formula & space group & system & functional & remark & result \\
\hline
CeTeCl & P4/nmm & - & OFR2 & - & density of states within about 0.2 eV of the Fermi energy 1.771 states/eV per atom; spin polarization near EF 99.80 %; maximum spin magnetic moment on a single atom 0.938 Bohr magnetons \\
Ag5SrSe4 & Immm & (100) slab, 6.3 Å film & DFT (PBEsol) & - & density of states within about 0.2 eV of the Fermi energy 0.279 states/eV per atom \\
Cu2YLiP2 & P-3m1 & - & optB88-vdW & - & density of states within about 0.2 eV of the Fermi energy 0.074 states/eV per atom \\
AlCuCoIr & - & (110)-oriented slab, about 8 Å thick, with Ru for the outermost Al & DFT-LDA & - & density of states within about 0.2 eV of the Fermi energy 1.288 states/eV per atom; spin polarization near EF -11.78 %; maximum spin magnetic moment on a single atom 1.296 Bohr magnetons \\
SrGaSi & P-6m2 & - & HSE12s & - & density of states within about 0.2 eV of the Fermi energy 0.322 states/eV per atom; Fermi velocity averaged over the Fermi surface 6.911 10⁵ m/s \\
Sr5Si4 & C2/m & (010) slab, 4.8 Å film & HSE06 hybrid DFT & - & density of states within about 0.2 eV of the Fermi energy 0.515 states/eV per atom \\
Ir2SrGe2 & I4/mmm & (100) slab, 4.2 Å film & rVV10 & doubtful & density of states within about 0.2 eV of the Fermi energy 0.554 states/eV per atom \\
Hf4SbAs2P & P-6m2 & (11-20) slab, 9.4 Å film & vdW-DF3-opt1 & - & density of states within about 0.2 eV of the Fermi energy 0.564 states/eV per atom \\
Mg3Zn2In & - & (110) film, about 9 Å thick (on the ordered crystal's own axes), with Li for the outermost Mg & DFT (PBEsol) & - & density of states within about 0.2 eV of the Fermi energy 0.355 states/eV per atom \\
TaNb8 & - & (100) film, about 10 Å thick, with Hf for the outermost Nb & HSE06 hybrid DFT & - & density of states within about 0.2 eV of the Fermi energy 1.020 states/eV per atom \\
GaPdCaSr & Amm2 & - & DFT (PBEsol) & - & density of states within about 0.2 eV of the Fermi energy 0.628 states/eV per atom; Fermi velocity averaged over the Fermi surface 4.373 10⁵ m/s; shear modulus (VRH average) 16.27 GPa; VRH-averaged elastic modulus E 42.30 GPa; Poisson's ratio (Hill) 0.300; aggregate compressional wave velocity VP 3.468 km s⁻¹ \\
SnVTi & I4/mmm & (001) slab, 21.4 Å film & SCAN+rVV10 & - & density of states within about 0.2 eV of the Fermi energy 0.629 states/eV per atom \\
Zn2Au4Ce & I4/mmm & (100) slab, 3.5 Å film & DFT (PBEsol) & - & density of states within about 0.2 eV of the Fermi energy 2.662 states/eV per atom; spin polarization near EF 87.66 %; maximum spin magnetic moment on a single atom 1.038 Bohr magnetons \\
Sc3Zr & P4/mmm & (110) surface, 6.8 Å film & vdW-DF2 & - & density of states within about 0.2 eV of the Fermi energy 2.373 states/eV per atom \\
PdLaGeP & P4/nmm & (100) slab, 10.4 Å film & r²SCAN+SOC & - & density of states within about 0.2 eV of the Fermi energy 0.567 states/eV per atom \\
La6RhCo & R-3 & - & r2SCAN meta-GGA & - & density of states within about 0.2 eV of the Fermi energy 1.025 states/eV per atom \\